monoclinic ZrO2 (P21/c), Sc on Zr's site next to Ti on Zr's site, charge -1, atom: Sc with 7 O at 2.06 to 2.31 Å, part of the defect
functional: HSE06 ΔSCF on r²SCAN geometries
remark: such values missed their lab check, which had only other elements
Sc 2p core-level binding energy shift relative to substitutional Sc on the Zr site in charge state -1: 0.15 eV

4H-SiC (P63mc), substitutional scandium on the silicon site adjacent to the carbon vacancy (Sc_Si–V_C), 4H polytype, charge -1, on the C site with 4 Si at 1.88 to 1.90 Å and the Si site with 4 C at 1.88 to 1.89 Å, atom: Sc with 4 C at 2.15 to 2.90 Å and 1 Si at 2.70 Å, part of the defect
functional: PBEsol ΔSCF on r²SCAN geometries
remark: such values missed their lab check, which had only other elements; the ground state's spin is unsure
Sc 2p core-level binding energy shift relative to substitutional Sc on the Si site in charge state -1: 0.06 eV